Computed values

| formula | space group | system | functional | result |
|---|---|---|---|---|
| ZnCd₂SeTe₂ | I4̄m2, No. 119 | fixed Hg₂ZnSeTe₂ cell | LAK | calculated VBM–CBM gap 1.07 eV |
| YAu2Sn | I4/mmm | - | DFT-PBEsol | DOS within ~0.2 eV of E_F 0.318 states/eV per atom; mean magnitude of the group velocity on the Fermi surface 10.41 10⁵ m/s; Drude plasma energy ħω_p averaged over directions 6.567 eV; directionally averaged resistivity–mean free path product 12.01 10⁻¹⁶ Ω m²; free-carrier plasma energy in the ab plane 6.576 eV; c-axis Drude plasma frequency 6.580 eV |